{"compound": "underdense amorphous InGaZnO4 of density 5.24 g/cm³", "system": "O atom (bonded to 1 In and 2 Ga at 1.87 to 2.20 Å), defect-free, quenched sample 5", "method": "r2SCAN", "remark": "such values missed their lab check; a learned potential made the glass", "nuclear quadrupole coupling constant C_Q of ¹⁷O [MHz]": 6.68, "EFG asymmetry parameter η": 0.53}
{"compound": "4H-SiC(0001), with one H on each top Si atom, after adsorbing 3.1 HF per nm²", "system": "0.98 nm² cell", "method": "r²SCAN+rVV10", "remark": "a rebuilt layer, which a real surface needn't reach; on the hexagonally stacked one of this polytype's two terraces", "mean net atomic charge (Bader) before modification, surface Si that gains 1 added F neighbours [e]": 2.87, "mean net atomic charge (Bader) after modification, surface Si with 1 added F neighbours [e]": 3.05, "d_bb(Si–C), mean over intact back bonds, before modification, surface Si bonded to 1 added F [Å]": 1.879, "avg. Si-C back bond length, modified surface, intact bonds, surface Si with 1 added F [Å]": 1.855}
{"compound": "Ge(100)-(2×1):H with one H per dimer atom", "system": "reaction SnCl4 → SnCl3* + Cl*, 1.28 nm² cell", "method": "optB88-vdW//r²SCAN+rVV10", "remark": "not checked against measurements", "reaction energy to the adsorbed products, relative to the separated reactants [eV]": -1.01}
{"compound": "the reaction BH2Cl* → BH2* + Cl* on Co(0001)", "method": "rev-vdW-DF2", "remark": "this method missed its lab check", "intrinsic activation energy of the surface step, from the adsorbed reactant [eV]": 0.24, "energy of the activated complex relative to the reactant in the gas phase [eV]": -1.78}